Calculated properties

r²SCAN predicts that a substitutional Ta impurity at the Mo site (Ta$_{Mo}$) (next to 8 Mo) in Mo$_3$Re [P4/mmm, tetragonal] (doped with 16.7% tantalum) has an a of 4.463 angstrom, a cell length c of 3.152 angstrom, an average of the 8 shortest interatomic distances from the doping site of 2.732 angstrom and a ΔV$_{atom}$/V$_{atom}$ of 1.533 %.
In experiments on WN (P-6m2), a = 2.893, c = 2.826 Å (simple hexagonal, 298 K). GGA-PBE gives δ-WN [P-6m2] an a of 2.868 angstrom and a cell length c of 2.902 angstrom.
GGA-PBE gives HfZrCN [P4/mmm, tetragonal] an a of 3.271 angstrom, a cell length c of 4.622 angstrom, a theoretical density of 9.931 g/cm^3, a mean NN distance of 2.311 angstrom and a shortest interatomic distance of 2.311 angstrom.
GGA-PBEsol gives a substitutional Sc impurity at the Nb site (Sc$_{Nb}$) in NbCu [P6$_3$/mmc, hexagonal] (1 out of 16) an a of 4.000 angstrom, a cell length c of 4.654 angstrom, an average of the 6 shortest interatomic distances from the doping site of 2.621 angstrom and a ΔV$_{atom}$/V$_{atom}$ of 0.709 %.
r²SCAN gives a substitutional Si impurity at the As site (Si$_{As}$) (next to 3 Ga and 1 In) in In$_3$Ga$_4$P$_5$As$_2$ [Cm, monoclinic] (1 out of 4) an a of 17.77 angstrom, a b lattice parameter of 3.974 angstrom, a cell length c of 9.911 angstrom, an average of the 4 shortest interatomic distances from the doping site of 2.440 angstrom and a ΔV$_{atom}$/V$_{atom}$ of -0.269 %.
GGA-PBE predicts that a substitutional Al impurity at the Fe site (Al$_{Fe}$) (site 1 of 4) in NiFe [P4mm, tetragonal] (doped with 6.25% aluminum) has an a of 2.515 angstrom, a cell length c of 14.35 angstrom, an average of the 12 shortest interatomic distances from the doping site of 2.546 angstrom and a ΔV$_{atom}$/V$_{atom}$ of 0.358 %.
GGA-PBE predicts that Re$_2$MoO$_9$ [Cmmm, orthorhombic] has an a of 7.373 angstrom, a b lattice parameter of 12.85 angstrom and a cell length c of 3.788 angstrom.
r²SCAN predicts that a substitutional P impurity at the Te site (P$_{Te}$) (next to 1 Cd and 3 Zn) in Cd$_3$ZnSeTe$_3$ [R3m, rhombohedral] (1 out of 12) has an a of 4.420 angstrom, a cell length c of 44.22 angstrom, an average of the 4 shortest interatomic distances from the doping site of 2.404 angstrom and a ΔV$_{atom}$/V$_{atom}$ of -2.379 %.
GGA-PBEsol gives LiSc [P4/mmm, tetragonal] an a of 2.955 angstrom, a cell length c of 4.904 angstrom, a theoretical density of 2.012 g/cm^3, a mean NN distance of 2.955 angstrom and a shortest interatomic distance of 2.955 angstrom.
GGA-PBE gives a substitutional Cu impurity at the Fe site (Cu$_{Fe}$) in FePt$_2$Ni [P4/mmm, tetragonal] (doped with 12.5% copper) an a of 3.859 angstrom, a cell length c of 3.686 angstrom, an average of the 12 shortest interatomic distances from the doping site of 2.707 angstrom and a ΔV$_{atom}$/V$_{atom}$ of -0.229 %.
GGA-PBE predicts that CoNiSi$_4$ [Fddd, orthorhombic] has an a of 7.621 angstrom, a b lattice parameter of 7.621 angstrom and a cell length c of 10.73 angstrom.
r²SCAN gives a substitutional Pb impurity at the In site (Pb$_{In}$) (site 1 of 3) in In$_3$Al$_2$As$_4$Sb [P1, triclinic] (1 out of 9) an a of 4.276 angstrom, a b lattice parameter of 6.065 angstrom, a cell length c of 11.35 angstrom, an average of the 4 shortest interatomic distances from the doping site of 2.787 angstrom and a ΔV$_{atom}$/V$_{atom}$ of 1.697 %.